Computed values

## orthorhombic La2OSe2(100) surface (Cmc2_1), 6.2 Å film
DFT-PBEsol results
surface formation energy: 0.9 J/m2

## orthorhombic Cd8S5SeTe2 (Pmm2), mercury replacing cadmium (Hg(Cd)) (site 1 of 6), 1 in 16
r2SCAN+rVV10 results
remark: doubtful: it includes the strain energy of another functional's geometry
ΔE_sub: 1.0 eV

## trigonal ZrHf3S7Te (P3m1), tantalum replacing zirconium (Ta(Zr)), 1 in 4
r2SCAN-L results
remark: doubtful: it includes the strain energy of another functional's geometry
ΔE_sub: 1.8 eV

## chalcopyrite-type FeAgS2, neutral sulfur on the silver site (S(Ag)), 40-atom cell
r2SCAN-L results
net μ_spin per cell: 1 μ_B
maximum site-projected spin moment: 3.249 μ_B

## monoclinic Bi2Ba4S(001) surface (C2/m), 8.4 Å film
DFT-HSE06 results
mean distance to the closest neighbouring atom: 3.215 Å
slab thickness d between the centres of the outermost atoms: 5.921 Å
shortest interatomic distance: 3.137 Å

## Cu2NiSnO4 (P2/m), Zn substituting for Cu (site 1 of 2), 1 in 8
WC results
remark: doubtful: the moment doesn't fit the electron count, so bands are partly filled on this k-mesh
net μ_spin per cell: 7.732 μ_B
maximum site-projected spin moment: 1.510 μ_B

## tetragonal Ti2ZrHfAs2(100) surface (I4mm), 3.7 Å film
PET-OMAD-S (machine-learned potential) results
surface formation energy: 1.9 J/m2

## monoclinic Co2La4SiGe3 (Cm)
DFT-r2SCAN results
average distance from Ge to its 2 nearest neighbors: 2.528 Å
average distance from Si to its 2 nearest neighbors: 2.364 Å

## rhombohedral Au4PdY (R3m)
DFT-PBEsol results
formation enthalpy: -0.5 eV/atom

## Zr3NbS8 (R-3m), neutral S interstitial, 24-atom cell
HISS results
density of states N(E) averaged over approximately E_F ± 0.4 eV: 0.275 states/eV per atom

## CdI2-type NiO2, zirconium replacing nickel (Zr(Ni)), 1 in 9
HSEsol results
computed largest E_g near the Fermi energy: 2.312 eV
computed energy separation between the highest filled and lowest empty states: 2.312 eV

## hexagonal AlPtHf (P-62c), neutral hafnium monovacancy (V(Hf)), 36-atom cell, from the pure elements
MACE-MPA-0 (machine-learned potential) results
formation energy: 3.1 eV

## ZrSn2O6 (P-31m), Sc substituting for Zr, 1 in 6
EV93 results
net μ_spin per cell: 1.002 μ_B
maximum site-projected spin moment: 0.059 μ_B

## tetragonal ordered KI0.5Cl0.5 (P4/mmm)
DFT (LDA) results
compression modulus: 18 GPa

## HfTi7Zn4N4 (C2/m), close pair
PET-MAD-S 1.6 (machine-learned potential) results
energy change ΔE on forming the pair from isolated defects: -0.019 eV

## SrCa3Hf4Sb8 (R-3m)
PET-OMat-S (machine-learned potential) results
Θ_D (elastic): 214.4 K